compound & space group & system & theory & result \\
\hline
TaNb4N5 & P-6m2 & - & WC & near-Fermi-level density of states (DOS, window half-width ≈ 0.2 eV) 0.106 states/eV per atom \\
MoSSe & P21/m & - & r²SCAN+rVV10 & near-Fermi-level density of states (DOS, window half-width ≈ 0.2 eV) 0.199 states/eV per atom \\
MoPt4 & I4/m & +1% biaxial strain in the (001) plane & SCAN & near-Fermi-level density of states (DOS, window half-width ≈ 0.2 eV) 0.930 states/eV per atom \\
SrMgYWO₆ & #8 & constrained to the CaMgYWO₆ lattice & HSE06 & near-Fermi-level density of states (DOS, window half-width ≈ 0.2 eV) 0.237 states/eV per atom \\
SrAuSi (strontium gold silicide) & #194 & - & r²SCAN+SOC & near-Fermi-level density of states (DOS, window half-width ≈ 0.2 eV) 0.670 states/eV per atom \\
LaCu₂GeSi & #107 & - & PBEsol & near-Fermi-level density of states (DOS, window half-width ≈ 0.2 eV) 0.283 states/eV per atom; shear modulus (VRH average) 66.33 GPa; VRH Young's modulus 166.4 GPa; elastic stiffness coefficient c11 201.1 GPa; elastic stiffness coefficient c12 50.76 GPa; elastic stiffness coefficient c13 85.17 GPa \\
intermetallic Sr₅Ga & #123 & constrained to the Ca₅Ga lattice & HSE06 & near-Fermi-level density of states (DOS, window half-width ≈ 0.2 eV) 0.651 states/eV per atom \\
Sc4Cu3 & R-3m & - & LDA & near-Fermi-level density of states (DOS, window half-width ≈ 0.2 eV) 1.100 states/eV per atom \\
intermetallic LaIrPt & #187 & constrained to the LaIrNi lattice & GAM & near-Fermi-level density of states (DOS, window half-width ≈ 0.2 eV) 0.391 states/eV per atom; average vF 1.932 10⁵ m/s \\
Zr3SiSe & Cmcm & +2.4% biaxial strain in the (001) plane & vdW-DF-cx & near-Fermi-level density of states (DOS, window half-width ≈ 0.2 eV) 0.723 states/eV per atom \\
intermetallic MnPd₅ & #65 & - & mBEEF & near-Fermi-level density of states (DOS, window half-width ≈ 0.2 eV) 0.678 states/eV per atom; degree of spin polarisation around EF -22.10 %; largest atomic spin magnetic moment 4.206 μB \\
intermetallic Au₄CuIn & #12 & constrained to the Au₄AgIn lattice & PBEsol & near-Fermi-level density of states (DOS, window half-width ≈ 0.2 eV) 0.339 states/eV per atom; direction-averaged Drude plasma frequency 7.752 eV; direction-averaged ρλ 9.475 10⁻¹⁶ Ω m² \\